r²SCAN run on interstitial fluorine at the coincidence boundary between NiAl(110) and the O-terminated (0001) surface of α-quartz SiO2, 1 solute per 1.74 nm², 15:8 surface unit cell match, twist angle 30°, SiO2 strain 2.9% and 0.8% (remark: not checked against measurements; an idealized interface, with no sites tried inside the SiO2; the partner has distorted; the fracture surfaces are metastable; the conductor would break within itself first; the bare oxygen-rich face may have a lower form) finished: free-surface segregation energy from an interstitial site in bulk NiAl (negative if bound), solute on the NiAl fracture surface = -5.46 eV